DFT results

| Crystal | System | Theory | Remark | Result |
|---|---|---|---|---|
| Ge–Si scission by OH⁻(aq) in SiGe underneath its native oxide (cluster model: Ge(OSiH$_{3}$)$_{2}$(SiH$_{3}$)-SiH$_{3}$) | 3 extra explicit H2O, [etchant] = 1 M, associative pathway | ωB97M-V/SMD//B3LYP-D4 | this method missed its lab check | electronic energy of the entrance-channel complex relative to the separated-reactant asymptote -39.3 kJ/mol; ΔE$_{el}$(separated reactants → TS1, Ge–O formation + H transfer) -37.1 kJ/mol; electronic energy of INT1 (adduct) relative to the isolated reactants -83.1 kJ/mol; E$_{el}$(INT2, bond cleaved, new group on the center) − E$_{el}$(separated reactants) -1.5 kJ/mol; E$_{elec}$(TS3, H transfer) − ΣE_elec(isolated reactants) 16.9 kJ/mol; product complex (PC) electronic energy relative to infinitely separated reactants -87.2 kJ/mol |
| Si–N bond cleavage in Si(CH$_{3}$)$_{3}$-NHSiH$_{3}$ (a cluster model of SiCN) by F⁻ in aqueous solution | 3 extra explicit H2O, [etchant] = 1 M, direct route, no adduct | ωB97M-V/SMD//B3LYP-D4 | this method missed its lab check | electronic energy of the entrance-channel complex relative to the separated-reactant asymptote -30.6 kJ/mol; electronic energy of the transition state relative to the separated reactants (Si-F forms, Si-N breaks and H transfer) 49.1 kJ/mol; product complex (PC) electronic energy relative to infinitely separated reactants 1.1 kJ/mol |
| etch reaction of SiH$_{2}$(SiH$_{3}$)-SiH$_{3}$ with NH$_{4}$⁺/F⁻ (silicon cluster model, Si-Si bond breaking, aqueous) | 3 additional explicit water molecules, 1 M preassociated etchant, associative pathway | ωB97M-V/SMD//B3LYP-D4 | this method missed its lab check | electronic energy of the entrance-channel complex relative to the separated-reactant asymptote -21.9 kJ/mol; relative electronic energy of TS1 (Si–F bond forming, separated reactants = 0) 7.0 kJ/mol; electronic energy of INT1 (adduct) relative to the isolated reactants -0.8 kJ/mol; E$_{el}$(INT2, bond cleaved, new group on the center) − E$_{el}$(separated reactants) 39.1 kJ/mol; electronic energy of the third transition state relative to the separated reactants (Si-O forms and 2 H transfers) 62.6 kJ/mol; product complex (PC) electronic energy relative to infinitely separated reactants -85.1 kJ/mol |
| aqueous cleavage of the Sn-O bond of Sn(OH)3-OSn(OH)2CH3 (a cluster model of a tin-oxo resist) by F⁻ | 3 additional explicit waters, etchant concentration 1 mol/L, via initial coordination of the entering group to the metal | ωB97M-V/SMD//B3LYP-D4 | this method missed its lab check; includes the metal's uptake of water; the metal may hold too few waters; forms with a further bridge, which can be much lower, were left out | electronic energy of the entrance-channel complex relative to the separated-reactant asymptote -115.3 kJ/mol; ΔE$_{el}$(separated reactants → TS1, Sn–F formation + H transfer) -86.1 kJ/mol; E$_{el}$(intermediate) − E$_{el}$(separated reactants) with the bond intact and a new non-H2O ligand on the metal -160.7 kJ/mol; relative electronic energy of TS2 (Sn-O scission, separated reactants as zero) -112.4 kJ/mol; product complex (PC) electronic energy relative to infinitely separated reactants -124.4 kJ/mol |
| the aqueous cleavage of the Si-O bond of Si(OPO(OH)2)(OSiH3)2-OSiH3 (a cluster model of SiO2) by acid hydrolysis with H3O⁺ | 3 further explicit waters, etchant at 1 mol/L, associative path | ωB97M-V/SMD//B3LYP-D4 | this method missed its lab check; probably too high, as the hydronium must stay beside the bond | electronic energy of the entrance-channel complex relative to the separated-reactant asymptote -60.6 kJ/mol; relative electronic energy of TS1 (Si–O bond forming, separated reactants = 0) -19.9 kJ/mol; electronic energy of INT1 (adduct) relative to the isolated reactants -26.4 kJ/mol; electronic energy of the second saddle point (H transfer) relative to the separated-reactant asymptote -10.8 kJ/mol; ΔE$_{elec}$ of INT2 (adduct) vs. separated reactants -13.4 kJ/mol; relative electronic energy of TS3 (Si–O scission with H transfer, separated reactants = 0) -5.6 kJ/mol |
| the aqueous cleavage of the Si-N bond of Si(NH2)3-N(SiH3)2 (a cluster model of silicon nitride) by H2O2 (keeping its O-O bond) | 3 further explicit waters, etchant at 1 mol/L | ωB97M-V/SMD//B3LYP-D4 | this method missed its lab check | electronic energy of the entrance-channel complex relative to the separated-reactant asymptote -42.9 kJ/mol; product complex (PC) electronic energy relative to infinitely separated reactants -90.1 kJ/mol |
| GeH$_{2}$(GeH$_{3}$)-GeH$_{3}$ + NH$_{3}$ reaction in water (Ge-Ge cleavage, Ge cluster model) | 3 extra explicit H2O, [etchant] = 1 M, direct route, no adduct | ωB97M-V/SMD//B3LYP-D4 | this method missed its lab check | electronic energy of the entrance-channel complex relative to the separated-reactant asymptote -26.6 kJ/mol; electronic energy of the first intermediate relative to the separated reactants (with the bond broken and a new group on the center) 75.4 kJ/mol; E$_{el}$(INT2, bond cleaved, new group on the center) − E$_{el}$(separated reactants) 76.2 kJ/mol; E$_{elec}$(TS3, H transfer) − ΣE_elec(isolated reactants) 107.6 kJ/mol; product complex (PC) electronic energy relative to infinitely separated reactants 7.1 kJ/mol |
| the aqueous cleavage of the Si-O bond of Si(OH)3-OSiH3 (a cluster model of SiO2) by water (helped by ethylenediamine) | 3 further explicit waters, etchant at 1 mol/L, associative path | ωB97M-V/SMD//B3LYP-D4 | this method missed its lab check | electronic energy of the entrance-channel complex relative to the separated-reactant asymptote -73.5 kJ/mol; electronic energy change from the isolated reactants to the first TS (silicon–oxygen bond formation and 2 hydrogen transfers) -22.7 kJ/mol; electronic energy of the adduct intermediate relative to the separated reactants -55.3 kJ/mol; relative electronic energy of TS2 (Si-O scission, separated reactants as zero) -35.2 kJ/mol; product complex (PC) electronic energy relative to infinitely separated reactants -61.6 kJ/mol |
| the aqueous cleavage of the Hf-O bond of Hf(OH)3-OHf(OH)3 (a cluster model of HfO2) by HBr | 3 further explicit waters, etchant at 1 mol/L, its parts already together, a path on which the metal first binds the new group | ωB97M-V/SMD//B3LYP-D4 | this method missed its lab check; includes the metal's uptake of water; the metal may hold too few waters; forms with a further bridge, which can be much lower, were left out | electronic energy of the entrance-channel complex relative to the separated-reactant asymptote -188.4 kJ/mol; relative electronic energy of TS1 (Hf–Br bond forming, separated reactants = 0) -163.7 kJ/mol; E$_{el}$(intermediate) − E$_{el}$(separated reactants) with the bond intact and a new non-H2O ligand on the metal -204.2 kJ/mol; relative electronic energy of TS2 (Hf-O scission, separated reactants as zero) -144.0 kJ/mol; product complex (PC) electronic energy relative to infinitely separated reactants -159.7 kJ/mol |
| Si-O bond breaking by acid hydrolysis (H$_{3}$O⁺, aqueous) in the Si(OSiH$_{3}$)$_{2}$Cl-OSiH$_{3}$ cluster model of SiO$_{2}$ | 3 extra explicit H2O, [etchant] = 1 M, associative pathway | ωB97M-V/SMD//B3LYP-D4 | this method missed its lab check; probably too high, as the hydronium must stay beside the bond | electronic energy of the entrance-channel complex relative to the separated-reactant asymptote -29.5 kJ/mol; relative electronic energy of TS1 (Si–O bond forming, separated reactants = 0) -4.0 kJ/mol; electronic energy of the adduct intermediate relative to the separated reactants -12.3 kJ/mol; E$_{el}$(TS2, Si–O breaking and 2 H transfers) − E$_{el}$(separated reactants) 48.2 kJ/mol; product complex (PC) electronic energy relative to infinitely separated reactants -14.5 kJ/mol |
| the aqueous cleavage of the W-O bond of WO2(OH)-OWO2OH (a cluster model of WO3) by HF with H3O⁺ | 3 further explicit waters, etchant at 1 mol/L, its parts already together, a path on which the metal first binds the new group | ωB97M-V/SMD//B3LYP-D4 | this method missed its lab check; includes the metal's uptake of water; the metal may hold too few waters; forms with a further bridge, which can be much lower, were left out | electronic energy of the entrance-channel complex relative to the separated-reactant asymptote -60.9 kJ/mol; ΔE$_{el}$(separated reactants → TS1, W–F formation + H transfer) -57.4 kJ/mol; electronic energy of the first intermediate (bond intact, new non-water ligand on the metal) relative to the separated reactants -149.1 kJ/mol; electronic energy of the second saddle point (H transfer) relative to the separated-reactant asymptote -120.7 kJ/mol; electronic energy of the second reaction intermediate referenced to the free reactants (before bond cleavage, metal bearing a new non-water ligand) -132.4 kJ/mol; ΔE(TS3, W–O cleavage) relative to isolated reactants -96.3 kJ/mol |
| the aqueous cleavage of the Si-Si bond of Si(SiH3)(OH)2-SiH3 (a cluster model of silicon) by water | 3 further explicit waters, in pure water, direct path with no adduct | ωB97M-V/SMD//B3LYP-D4 | this method missed its lab check | electronic energy of the entrance-channel complex relative to the separated-reactant asymptote -38.3 kJ/mol; electronic energy of the first transition state relative to the separated reactants (Si-O forms, Si-Si breaks and H transfer) 34.8 kJ/mol; ΔE$_{elec}$(separated reactants → IM, bond cleaved, new group on the centre) 29.2 kJ/mol; electronic energy of the second saddle point (H transfer) relative to the separated-reactant asymptote 38.3 kJ/mol; product complex (PC) electronic energy relative to infinitely separated reactants -141.0 kJ/mol |
| splitting of the Zn(OH)(H$_{2}$O)$_{2}$-OZn(OH)(H$_{2}$O)$_{2}$ cluster at its Zn-O linkage by H$_{2}$PO$_{4}$⁻ in aqueous medium (model for IGZO, ITO and other In, Ga, Zn or Sn oxides) | 3 additional explicit waters, etchant concentration 1 mol/L, via initial coordination of the entering group to the metal | ωB97M-V/SMD//B3LYP-D4 | this method missed its lab check; includes the metal's uptake of water; the metal may hold too few waters; forms with a further bridge, which can be much lower, were left out | electronic energy of the entrance-channel complex relative to the separated-reactant asymptote -109.1 kJ/mol; relative electronic energy of TS1 (Zn–O bond forming, separated reactants = 0) -95.7 kJ/mol; electronic energy of the first intermediate (bond intact, new non-water ligand on the metal) relative to the separated reactants -124.4 kJ/mol; electronic energy of the second reaction intermediate referenced to the free reactants (before bond cleavage, metal bearing a new non-water ligand) -109.6 kJ/mol; ΔE(TS3, Zn–O cleavage) relative to isolated reactants -81.8 kJ/mol; product complex (PC) electronic energy relative to infinitely separated reactants -109.5 kJ/mol |
| the aqueous cleavage of the Si-N bond of Si(NHSiH3)2(NH2)-NHSiH3 (a cluster model of silicon nitride) by HF | 3 further explicit waters, etchant at 1 mol/L, associative path | ωB97M-V/SMD//B3LYP-D4 | this method missed its lab check | electronic energy of the entrance-channel complex relative to the separated-reactant asymptote -60.3 kJ/mol; relative electronic energy of TS1 (Si–F bond forming, separated reactants = 0) -53.9 kJ/mol; electronic energy of INT1 (adduct) relative to the isolated reactants -118.2 kJ/mol; electronic energy of the second transition state (2 hydrogen transfers) with respect to the isolated reactants -37.7 kJ/mol; ΔE$_{elec}$ of INT2 (adduct) vs. separated reactants -80.2 kJ/mol; ΔE(TS3, Si–N cleavage) relative to isolated reactants -67.1 kJ/mol |
| the aqueous oxidation of the Si-Si bond of SiF-Si under the dimer of a nine-atom cage cut from Si(100) and capped with H (a cluster model of silicon) by HO2⁻ | 3 further explicit waters, etchant at 1 mol/L, multistep oxidation | ωB97M-V/SMD//B3LYP-D4 | this method missed its lab check | electronic energy of the entrance-channel complex relative to the separated-reactant asymptote -28.5 kJ/mol; relative electronic energy of TS1 (Si–O bond forming, separated reactants = 0) -33.2 kJ/mol; electronic energy of the adduct intermediate relative to the separated reactants -83.6 kJ/mol; electronic energy of the second transition state relative to the separated reactants (Si-O forms, Si-Si breaks and O-O breaks) -59.1 kJ/mol; product complex (PC) electronic energy relative to infinitely separated reactants -589.5 kJ/mol |
| the aqueous cleavage of the Ge-N bond of Ge(OH)3-NH2 (a cluster model of the oxidised surface of a nitride of Ge) by H2O2 (keeping its O-O bond) | 3 further explicit waters, etchant at 1 mol/L, associative path | ωB97M-V/SMD//B3LYP-D4 | this method missed its lab check | electronic energy of the entrance-channel complex relative to the separated-reactant asymptote -48.9 kJ/mol; electronic energy change from the isolated reactants to the first TS (germanium–oxygen bond formation and 2 hydrogen transfers) -10.7 kJ/mol; electronic energy of INT1 (adduct) relative to the isolated reactants -86.3 kJ/mol; E$_{elec}$ of the Ge–O bond-forming transition state TS2 relative to the sum of the isolated reactant energies -47.3 kJ/mol; ΔE$_{elec}$ of INT2 (adduct) vs. separated reactants -55.5 kJ/mol; ΔE$_{el}$ for separated reactants → TS3 (3 H transferred) -23.6 kJ/mol |